{"compound": "interstitial Y atom in amorphous hydrogenated silicon nitride, a-SiN:H, containing 20 at.% H", "system": "cell average, taking the minimum-energy configuration from each cell", "method": "r2SCAN+rVV10 on r2SCAN geometries", "remark": "not checked against measurements; the glass is a bond-switching model", "transition level above valence band (+3/+1) [eV]": 1.01}
{"compound": "wurtzite AlN with Sr on 12.5% of the cation sites and Zr on 12.5% of the cation sites", "system": "stress-free, one quasi-random Al36Sr6Zr6N48 cell", "method": "r2SCAN+rVV10", "effective coordination number of Al": 3.9, "mean bond length of Al [Å]": 1.910, "effective coordination number of Zr": 4.0, "mean bond length of Zr [Å]": 2.076, "effective coordination number of Sr": 4.1, "mean bond length of Sr [Å]": 2.397}
{"compound": "amorphous In-Zn oxide (In:Zn = 5:1)", "system": "In atom (bonded to 6 O; 3.24 Å from the defect) at an O vacancy (charge +2; the missing O was bonded to 3 In; nearest metals In at 2.0 Å, In at 2.3 Å, In at 2.7 Å, In at 3.2 Å and In at 3.3 Å)", "method": "r2SCAN meta-GGA", "remark": "not checked against measurements; a learned potential made the glass; without the cell's charged background, about 0.2 eV higher per unit of positive charge; with the core hole its sign may differ", "initial-state In 1s binding-energy shift (relative to its element's mean in the defect-free film) [eV]": -0.19, "initial-state In 1s binding-energy shift (relative to the same atom without the defect) [eV]": 0.24}
{"compound": "the reaction CH3C(O)O* → CH2C(O)O* + H* on Rh(111)", "method": "rev-vdW-DF2", "remark": "not checked against measurements", "reaction energy (each species adsorbed separately) [eV]": 0.37}